Li2Cu2IrO6 (C2/m) | r²SCAN | separation of the two highest valence bands in the VBM spin channel 0.12 eV
CuTeF6 (P-1) | r²SCAN | separation of the two highest valence bands in the VBM spin channel 0.45 eV
tetragonal CoPaO$_4$ (P4/nbm, #125) | r2SCAN+U | separation of the two highest valence bands in the VBM spin channel 0.00 eV
rhombohedral Ag$_6$VF$_{12}$ (R$\bar{3}$, #148) | r²SCAN | separation of the two highest valence bands in the VBM spin channel 0.00 eV
tetragonal Sr$_4$MgFe$_2$O$_6$S$_2$ (P$\bar{4}$m2, #115) | r²SCAN | separation of the two highest valence bands in the VBM spin channel 0.00 eV
U3O6S2 (Amm2) | r2SCAN+U | separation of the two highest valence bands in the VBM spin channel 0.08 eV
trigonal CsYPuBr$_6$ (P$\bar{3}$1c, #163) | r2SCAN+rVV10 | separation of the two highest valence bands in the VBM spin channel 0.00 eV
Ba3ScMo2O9 (Cm) | r2SCAN+U | separation of the two highest valence bands in the VBM spin channel 0.13 eV
monoclinic K$_2$AcNpS$_4$ (P2/m, #10) | r2SCAN+rVV10 | separation of the two highest valence bands in the VBM spin channel 0.24 eV
monoclinic Sr$_3$Co$_2$O$_6$ (C2/c, #15) | r2SCAN+U | separation of the two highest valence bands in the VBM spin channel 0.00 eV
Li3Ni2SbO6 (C2/m) | r2SCAN+U | separation of the two highest valence bands in the VBM spin channel 0.00 eV
SrCaN2 (C2/m) | r²SCAN | separation of the two highest valence bands in the VBM spin channel 0.10 eV
KCmCl4 (P-1) | r2SCAN+rVV10 | separation of the two highest valence bands in the VBM spin channel 0.00 eV
rhombohedral Tl$_2$MnSnF$_6$ (R$\bar{3}$, #148) | r2SCAN+U | separation of the two highest valence bands in the VBM spin channel 0.41 eV
SrCeVO4 (I4mm) | r2SCAN+U | separation of the two highest valence bands in the VBM spin channel 0.24 eV
Rb2CoPt2Se4 (C2/m) | r2SCAN+rVV10 | separation of the two highest valence bands in the VBM spin channel 0.11 eV
monoclinic LiY$_2$OsO$_6$ (P2$_1$/c, #14) | r²SCAN | separation of the two highest valence bands in the VBM spin channel 0.12 eV
orthorhombic Li$_2$CuO$_2$ (Immm, #71) | r²SCAN | separation of the two highest valence bands in the VBM spin channel 0.89 eV
monoclinic Bi2Rb2Se6U (C2/m) | r2SCAN+rVV10 | separation of the two highest valence bands in the VBM spin channel 0.00 eV
monoclinic K$_3$PuF$_6$ (P2$_1$/c, #14) | r²SCAN | separation of the two highest valence bands in the VBM spin channel 0.00 eV
orthorhombic Gd$_2$O$_2$(CO$_3$) (Cmcm, #63) | r²SCAN | separation of the two highest valence bands in the VBM spin channel 0.06 eV
monoclinic MnAl$_6$Si$_4$O$_{19}$ (P2$_1$/m, #11) | r2SCAN+U | separation of the two highest valence bands in the VBM spin channel 0.00 eV
triclinic Mg$_4$FeO$_5$ (P$\bar{1}$, #2) | r2SCAN+U | separation of the two highest valence bands in the VBM spin channel 0.03 eV
tetragonal Cs$_2$NbI$_4$Cl$_2$ (I4/mmm, #139) | r2SCAN+rVV10 | separation of the two highest valence bands in the VBM spin channel 0.67 eV
trigonal K$_3$HgNi$_2$F$_9$ (P$\bar{3}$m1, #164) | r2SCAN+U | separation of the two highest valence bands in the VBM spin channel 0.00 eV
MnP4O12 (C2/c) | r2SCAN+U | separation of the two highest valence bands in the VBM spin channel 0.10 eV
orthorhombic InNbF$_5$ (Imma, #74) | r²SCAN | separation of the two highest valence bands in the VBM spin channel 1.77 eV
monoclinic Tl$_3$MoCl$_7$ (Cm, #8) | r2SCAN+U+rVV10 | separation of the two highest valence bands in the VBM spin channel 0.08 eV
rhombohedral RbMnBrCl$_2$ (R$\bar{3}$m, #166) | r2SCAN+U+rVV10 | separation of the two highest valence bands in the VBM spin channel 0.00 eV
Rb3Cd2MnBr9 (P-3m1) | r2SCAN+U+rVV10 | separation of the two highest valence bands in the VBM spin channel 0.21 eV
triclinic CuMg$_2$(AsO$_4$)$_2$ (P$\bar{1}$, #2) | r²SCAN | separation of the two highest valence bands in the VBM spin channel 0.29 eV
monoclinic Na$_2$Sc$_2$TcO$_6$ (C2/m, #12) | r²SCAN | separation of the two highest valence bands in the VBM spin channel 0.01 eV